Computed values

* near-interfacial V_O defect with one N atom added, a-Al₂O₃ on a-InGaZn₄O₇, 6.4 Å from interface 1 on the amorphous InGaZn₄O₇ side: TASK (remark: one site in one model; a metastable level in HSE06; the glass itself may hold the carrier; the same calculation in HSE06 missed its lab check) transition level above valence band of amorphous InGaZn4O7 (0/-1) 0.18 eV
* D513 Ni2Al3(11-20) under a thin melt-quenched Al2O3 layer, layer of 52 atoms per nm², mean of 2 samples, 135 Å² surface cell: r2SCAN (remark: a learned potential made the layer) mean Al-Al bond length between added atoms and the substrate 2.73 Å, mean Al-O bond length between added atoms and the substrate 1.88 Å, mean Ni-Al bond length between added atoms and the substrate 2.51 Å
* diamond (C), yttrium on a lattice site, charge state -1, free-carrier scattering neglected: PBEsol (partly with r²SCAN force constants) + T-matrix and Boltzmann transport (remark: the same calculation in r2SCAN missed its lab check on dopants that give free carriers; from a small supercell, whose images affect the defect strongly) lattice thermal conductivity at 300 K (1e17 defects/cm³) 2290 W/(m K), lattice thermal conductivity at 300 K (1e18 defects/cm³) 2100 W/(m K), lattice thermal conductivity at 300 K (1e19 defects/cm³) 1350 W/(m K), lattice thermal conductivity at 300 K (1e20 defects/cm³) 385 W/(m K)
* aqueous reaction with reactants HF and SiHF(GeH₃)₂ and products SiF₂(GeH₃)₂ and H₂, 1 M in pure H2O, no dissociation, no explicit solvent waters: r²SCAN-D4/SMD//B3LYP-D4 (remark: checked against only a few measurements; the continuum hydrates HF too weakly) Gibbs energy of reaction at 25 °C -112.0 kJ/mol
* an O vacancy near the interface of amorphous Al2O3 on amorphous InGa3Zn2O8, 0.7 Å into the amorphous Al2O3 from interface 1, total charge 0, reaction: the O vacancy + H2 → 2 H on its cations: HSE06 + transition-state theory with a kT/h prefactor (remark: one path at one site in one model; not checked against measurements) log10 of the zero-point-corrected reverse rate per second (at 125 °C) -13.4, log10 of the zero-point-corrected reverse rate per second (at 400 °C) -2.4
* cassiterite (SnO₂), tantalum on the tin site, net charge +1 e: r²SCAN + T-matrix (remark: not checked against measurements; the defect's scattering is probably a little low; a weak resonance can come from the cell's size) resonant phonon-scattering frequency 2.4 THz
* single Nb atom on freestanding pristine monolayer 1H-WS₂: r²SCAN+rVV10 (remark: this method missed its lab check) energy relative to the free atom (at the transition state for passing through) 0.87 eV, energy relative to bulk Nb (at the transition state for passing through) 7.63 eV
* low-density a-InGaZnO₄ (ρ = 5.53 g/cm³), O atom (bonded to 2 In, 1 Ga and 1 Zn; 3.38 Å from the defect) at interstitial H (charge -1; as a hydroxyl; nearest metals Zn at 2.4 Å, Zn at 2.5 Å, Zn at 2.6 Å, In at 3.3 Å and Ga at 3.4 Å): HSE06 on r²SCAN geometries (remark: such values missed their lab check; a learned potential made the glass; it may ionize in a larger cell; metals trap two of the electrons, and in HSE06 such forms are almost never as stable as charge +1; includes a lasting rearrangement of the glass) quadrupole coupling C_Q of ¹⁷O 2.67 MHz
* the reactant complex of the gas-phase oxidative addition Ni(PF3)3 + SiH2Cl2 → NiH(SiHCl2)(PF3)3, singlet: PW6B95-D3(BJ)//ωB97X-D3(BJ) (ωB97X-V for some structures) (remark: not checked against measurements) enthalpy at 298 K relative to the separated reactants -42.3 kJ/mol
* oxygen interstitial defect in amorphous In-Ga-Zn oxide of metal composition In:Ga:Zn = 10:1:1, at a site where it relaxes in charge state 0 to a peroxide ion, with O–In bonds of 2.18 and 2.26 Å on one O and 2.16 and 2.22 Å on the other: HSE06 (remark: a learned potential made the glass; not checked against measurements, and a related check on crystals missed; one site in one model) transition level above valence band (0/-2) 1.59 eV
* germanium dangling bond with two Ge neighbors and one O neighbor, near the interface between Ge(001) and GeO₂, 0.9 Å into the Ge from interface 1, total charge 0, reaction: Ge-H + H2O → Ge-OH + H2: HISS + transition-state theory with a kT/h prefactor (remark: one path at one site in one model; an end point may not be fully relaxed; more than one step, with one saddle converged; the products have a lower arrangement; not checked against measurements) log10 of the zero-point-corrected reverse rate per second (at 125 °C) 4.4, log10 of the zero-point-corrected reverse rate per second (at 400 °C) 8.1
* the aqueous cleavage of the In-N bond of In(OH)F(H2O)-NHIn(OH)2(H2O) (a cluster model of InN) by HF, 3 further explicit waters, etchant at 1 mol/L, a path on which the metal first binds the new group: ωB97M-V/SMD//B3LYP-D4 (remark: this method missed its lab check; includes the metal's uptake of water; the metal may hold too few waters; forms with a further bridge, which can be much lower, were left out) electronic energy of the reactant complex relative to the separated reactants -135.4 kJ/mol, electronic energy of the first transition state relative to the separated reactants (In-F forms and In-O breaks) -106.0 kJ/mol, electronic energy of the intermediate relative to the separated reactants (with the bond whole and a new group other than water on the metal) -146.2 kJ/mol, electronic energy of the second transition state relative to the separated reactants (In-N breaks and H transfer) -80.8 kJ/mol, electronic energy of the product complex relative to the separated reactants -142.3 kJ/mol